We ran transition-state theory on PBEsol with r2SCAN+rVV10's prefactor on one Co adatom at the A step of Ir(111), the step with a square microfacet (remark: the same calculation in r2SCAN+rVV10 missed its lab check on barriers) and found that its adatom jump rate per path on the terrace at 25 °C is 2.4e+07 s⁻¹, its adatom jump rate per path on the terrace at 100 °C is 2.5e+08 s⁻¹, its adatom jump rate per path on the terrace at 250 °C is 3.4e+09 s⁻¹ and its adatom jump rate per path on the terrace at 400 °C is 1.5e+10 s⁻¹.

When a single Pd adatom at a close-packed step of V(110) is calculated with transition-state theory on PBEsol (remark: the same calculation in r2SCAN+rVV10 missed its lab check on barriers), the adatom jump rate per path on the terrace at 25 °C is 2.4e+06 s⁻¹, the adatom jump rate per path on the terrace at 100 °C is 3.6e+07 s⁻¹, the adatom jump rate per path on the terrace at 250 °C is 7.8e+08 s⁻¹ and the adatom jump rate per path on the terrace at 400 °C is 4.3e+09 s⁻¹.

We ran transition-state theory on r2SCAN+rVV10 with PBEsol's prefactor on an adsorbed In monomer at a type-B step (triangular microfacet) on Pd(111) (remark: this method missed its lab check on barriers; the slab's magnetism may be an artefact) and found that its adatom jump rate per path on the terrace at 25 °C is 2.4e+10 s⁻¹ and its adatom jump rate per path on the terrace at 100 °C is 5.3e+10 s⁻¹.

When a lone Bi adatom at a step of Rh(100) whose edge runs along a close-packed row is calculated with transition-state theory on r2SCAN+rVV10 with PBEsol's prefactor (remark: this method missed its lab check on barriers; the program warned about an electronic state; the slab's magnetism may be an artefact), the adatom jump rate per path on the terrace at 25 °C is 0.0013 s⁻¹, the adatom jump rate per path on the terrace at 100 °C is 1.4 s⁻¹, the adatom jump rate per path on the terrace at 250 °C is 4200 s⁻¹ and the adatom jump rate per path on the terrace at 400 °C is 350000 s⁻¹.

When a lone Co adatom at a step of Ni(100) whose edge runs along a close-packed row is calculated with transition-state theory on RPBE (remark: the same calculation in r2SCAN+rVV10 missed its lab check on barriers), the adatom jump rate per path on the terrace at 25 °C is 0.47 s⁻¹, the adatom jump rate per path on the terrace at 100 °C is 190 s⁻¹, the adatom jump rate per path on the terrace at 250 °C is 180000 s⁻¹ and the adatom jump rate per path on the terrace at 400 °C is 8.2e+06 s⁻¹.